Computed values

Crystal  Symmetry  System  Theory  Absolute Raman efficiency of the dominant line in the 150 to 450 cm⁻¹ window at the HSE06 level [10⁻⁹ per cm and steradian]  HSE06 Raman efficiency summed over all non-longitudinal modes between 150 and 450 cm⁻¹ [10⁻⁹ per cm and steradian]  Area of the most intense Raman band in the 150–450 cm⁻¹ range as a percentage of the full-spectrum area (HSE06) [%]  Highest Γ-point phonon frequency without LO–TO splitting (HSE06) [cm-1]
ordered Ga0.5Al0.5Sb  P-4m2  window: 150 450  HSE06  2702.3  6277.7  39  333